* wurtzite AlN (P63mc), Hf on Al's site next to a vacancy of N, charge -2, atom: N with 3 Al at 1.85 to 1.89 Å and 1 Hf at 2.18 Å, 2.2 Å from the defect: DFT (r2SCAN) (remark: the vacancy's electrons may be shared out unevenly) Bader charge of N (ground state) -2.28 e, change in the Bader charge of N (from the perfect crystal) 0.12 e
* wurtzite GaN, defect pair of Ga-site Sc and a H interstitial, charge -1, atom: N with 3 Ga at 1.90 to 1.95 Å and 1 Sc at 2.08 Å, 2.1 Å from the defect: DFT (r2SCAN) Bader charge of N (ground state) -1.67 e, change in the Bader charge of N (from the perfect crystal) -0.06 e